DFT results

PBE0-D3(BJ) on r2SCAN+rVV10 geometries predicts that the reaction C=C + HCl → C(Cl)-CH of one molecule with one C=C bond in amorphous hydrogenated carbon (a-C:H) containing 36 at.% hydrogen (C96H54 model) (representative 1.32 Å C=C bond, attacked C with 3 C neighbours, partner C with 3 C neighbours at 116° and 126° to the double bond) (remark: the glass is a bond-switching model) has a calculated gap of the cell at Γ (before the molecule comes) of 3.52 eV, a calculated gap of the cell at Γ (with the molecule beside it, before it reacts) of 3.42 eV, a calculated gap of the cell at Γ (at the transition state) of 2.73 eV and a calculated gap of the cell at Γ (in the product) of 3.40 eV.

PBE0-D3(BJ) on r2SCAN+rVV10 geometries predicts that the reaction Hf-O + CH3OH → Hf-OCH3 + H-O of one molecule with one Hf-O bond in amorphous phase of HfSiO4 (single representative site, r(Hf–O) = 2.11 Å, 6 O on the attacked Hf, 1 Si + 2 Hf on the leaving O, angles to the bond 92°/135°) (remark: a learned potential made the glass; the attacked bond doesn't fully break) has a calculated gap of the cell at Γ (at the transition state) of 6.14 eV and a calculated gap of the cell at Γ (in the product) of 6.31 eV.

r2SCAN+rVV10 gives the reaction Ti-O + HF → Ti-F + H-O of one molecule with one Ti-O bond in amorphous phase of SrTiO3 (at one 1.8 Å bond between the attacked Ti (bonded to 5 O) and the leaving O (bonded to 1 Ti and 3 Sr, at 100°, 100° and 106° to the bond), selected for its low transition state) (remark: a learned potential made the glass; the molecule falls apart with no barrier; the attacked bond doesn't fully break) a calculated gap of the cell at Γ (in the product) of 3.52 eV.

PBE0-D3(BJ) on r2SCAN+rVV10 geometries gives the reaction Zn-O + H2 → Zn-H + H-O of one molecule with one Zn-O bond in amorphous phase of ZnSnO3 (at one 2.07 Å bond between the attacked Zn (bonded to 4 O) and the leaving O (bonded to 3 Zn and 1 Sn, at 97°, 111° and 125° to the bond), selected for its low transition state) (remark: a learned potential made the glass; reducing the cations instead may be far more favourable) a calculated gap of the cell at Γ (at the transition state) of 3.09 eV and a calculated gap of the cell at Γ (in the product) of 2.90 eV.